At the r²SCAN with HSE06 band edges level, iron at the niobium position in CuNb3O8 [#14] (4e site at (0.25, 0.75, 0.42), most favorable growth conditions for the defect) (remark: further charges may be stable) shows a formation energy (charge -2, Fermi level at VBM) of 1.09 eV and a formation energy (charge -3, Fermi level at VBM) of 2.40 eV.
At the HSE06 with spin–orbit coupling level, Bi2O2S [#58] shows a conductivity-to-relaxation-time ratio (undoped, a direction, 600 K) of 4.7e-05 ×10¹⁸ per Ω m s, a σb/τ (undoped, 600 K) of 1.8e-05 ×10¹⁸ per Ω m s and an undoped electrical conductivity over relaxation time along the c axis at 600 K of 5.2e-05 ×10¹⁸ per Ω m s.
At the r²SCAN level, the 197Au Mössbauer effect in Pd2Au [#71] shows a quadrupole splitting (QS) at the Au site of -0.13 mm/s, a Vzz(Au) of -1.13 ×10²¹ V/m² and an Au quadrupolar asymmetry parameter ηQ of 0.79.
According to r²SCAN with spin–orbit coupling, ZrMn4P2 [P42/mnm] has a Mn orbital moment for magnetization along the c axis of 0.023 μB and a m_orb(Mn) for M ∥ a of 0.016 μB.